First-principles data

A Ga atom (with a share of the trapped electrons; neighbours O at 1.87, 1.90 and 1.93 Å; nearest metal Zn at 2.62 Å; 1.82 Å from the defect) at an O vacancy (charge 0; the missing O was bonded to 1 Ga and 3 Zn; nearest metals Zn at 1.7 Å, Zn at 1.8 Å, Ga at 1.8 Å, Zn at 2.6 Å and In at 3.4 Å) in glassy InGaZnO₄ was studied in LAK on r2SCAN geometries (remark: such values missed their lab check; a learned potential made the glass), where its ⁷¹Ga C_Q equals -15.6 MHz and its η (EFG) equals 0.38.